First-principles data

We ran TPSS on In<sub>3</sub>Ga<sub>3</sub>Te<sub>5</sub>Se (space group Pm) and found that its DOS within ~0.4 eV of E<sub>F</sub> is 0.420 states/eV per atom.

When W at the Ta position (W<sub>Ta</sub>) in TiTaC<sub>2</sub> (space group R-3m) (1 out of 8) is calculated with r2SCAN meta-GGA, the DOS within ~0.4 eV of E<sub>F</sub> is 0.284 states/eV per atom.

We ran DFT (PBE) on SrPbZr2O6 (space group P4mm) and found that its crystallographic density D<sub>x</sub> is 6.423 g cm⁻³, its average distance from each atom to its closest neighbor is 2.165 angstrom, its cell length a is 5.889 angstrom, its unit cell dimension c is 4.274 angstrom and its mean separation ⟨d⟩ between zirconium and its 5 closest neighbors is 2.079 angstrom.

When the (001) surface of Ni3Bi4 (space group C2/m) (5.5 Å film) is calculated with DFT (PBE), the average distance from each atom to its closest neighbor is 2.660 angstrom, the geometric slab thickness excluding atomic radii is 3.566 angstrom and the shortest interatomic distance d<sub>min</sub> is 2.558 angstrom.

When a freestanding sheet of SnGeS<sub>2</sub> (space group Pmc2<sub>1</sub>) (4-layer-thick film) is calculated with rev-vdW-DF2 (remark: doubtful), the electron affinity is 3.36 eV.

When V2MnFe (space group P4/mmm) is calculated with optB88-vdW (remark: doubtful: it includes the strain energy of another functional's geometry), the E<sub>f</sub> is -0.24 eV/atom.

When SrMg<sub>2</sub> Laves phase (10-10) (16.7-Å-thick slab) is calculated with PET-MAD-S 1.6 (machine-learned potential), the surface energy per unit area is 0.58 J m-2.

When a neutral F interstitial in α-LiAlO2 (space group R-3m) (28-atom cell, from the pure elements) is calculated with SevenNet-l3i5 (machine-learned potential), the defect formation energy is 1.80 eV.

When KLaZrSnO<sub>6</sub> (space group I4/mmm) is calculated with DFT (PBE), the electron effective mass m* is 2.55 mₑ.

When the (11-20) surface of YAlO3 (space group R-3c) (10.6 Å film) is calculated with DFT-LDA (remark: doubtful: it includes the strain energy of another functional's geometry), the surface energy per unit area is 1.77 J m-2.

When As at the Te position (As<sub>Te</sub>) (3-fold site) in Sb<sub>2</sub>STe<sub>2</sub> (space group R3m) (with 7.14% arsenic) is calculated with PBE+D3(BJ), the cell length a is 4.111 angstrom, the unit cell dimension c is 28.79 angstrom, the ⟨d<sub>NN</sub>⟩ (dopant site, 3-fold coordination) is 2.743 angstrom and the relative variation of the volume per atom is -1.247 %.

We ran DFT (PBEsol) on a slab model of the (001) surface of PbTe (roughly 10 angstroms thick) and found that its computed VBM–CBM gap is 0.76 eV.